[B2GP-PLYP-D3(BJ)//ωB97X-D3(BJ)] gas-phase dissociative ionization e⁻ + P(tBu)Cl2 → PCl2⁺ + tBu + 2 e⁻ (remark: not checked against measurements): thermochemical threshold energy at 0 K = 11.33 eV
[RPBE on rescaled r²SCAN geometries] tetragonal MoSi2 (molybdenum disilicide) [No. 139], self-supporting film (orientation (001), thickness 0.78 nm), 6-atomic-layer slab, Si-terminated on both sides, unrelaxed spacing of 1.29 Å to the subsurface Mo layer, ordered Cl adlayer of 9.7 atoms/nm² on the top surface (remark: not checked against measurements; the adsorbed atoms are so close that they probably repel and overlap): adsorption energy per Cl atom (against ½ Cl2, negative if bound, without zero-point energy) = -1.74 eV
[HSE06//r²SCAN+rVV10] HF-dosed hydroxylated m-ZrO2(-111), 4.5 bridging OH/nm² before dosing and 4.5 HF/nm² adsorbed, 1.33 nm² surface cell (remark: a rebuilt layer, which a real surface needn't reach): highest occupied level of the slab (relative to vacuum) = -7.98 eV, lowest unoccupied level of the slab (relative to vacuum) = -2.45 eV
[HSE06 on r²SCAN+rVV10 geometries] a 4-layer stack of WS2 in AbA BaB AbA BaB stacking, sites lettered from the bottom, anions in capitals (remark: not checked against measurements): share of the conduction band minimum on layer 1 from the bottom = 14 %, share of the conduction band minimum on layer 2 from the bottom = 36 %, share of the conduction band minimum on layer 3 from the bottom = 36 %, share of the conduction band minimum on layer 4 from the bottom = 14 %